DFT results

1. NiPd2Zn5 intermetallic in I4/mmm: r²SCAN states at the Fermi level per eV per atom of its element (Ni 3d) 0.63, states at the Fermi level per eV per atom of its element (Pd 4d) 0.24, states at the Fermi level per eV per atom of its element (Zn 3d) 0.008
2. VNiRuIr intermetallic in Pmmm: r²SCAN states at the Fermi level per eV per atom of its element (V 3d) 0.40, states at the Fermi level per eV per atom of its element (Ni 3d) 0.38, states at the Fermi level per eV per atom of its element (Ru 4d) 0.66, states at the Fermi level per eV per atom of its element (Ir 5d) 0.49
3. Ta4AlB (tantalum aluminum boride) in P4/mcc: r²SCAN states at the Fermi level per eV per atom of its element (Ta 5d) 0.57, states at the Fermi level per eV per atom of its element (Al 3p) 0.12, states at the Fermi level per eV per atom of its element (B 2p) 0.097
4. La4NiGe2 in P21/m: r²SCAN states at the Fermi level per eV per atom of its element (La 5d) 0.56, states at the Fermi level per eV per atom of its element (La 4f) 0.053, states at the Fermi level per eV per atom of its element (Ni 3d) 0.19, states at the Fermi level per eV per atom of its element (Ge 4s) 0.012, states at the Fermi level per eV per atom of its element (Ge 4p) 0.11